Computed values

Formula & Symmetry & Method & Result \\
\hline
Bi2Te3-type In2Te3 & R-3m & r²SCAN+rVV10 & avg. Bader vol. (In) 20.5 Å3; avg. Bader vol. (Te) 37.9 Å3 \\
La3RuTl & P63/m & r2SCAN & avg. Bader vol. (La) 27.0 Å3; avg. Bader vol. (Ru) 24.6 Å3; avg. Bader vol. (Tl) 46.3 Å3 \\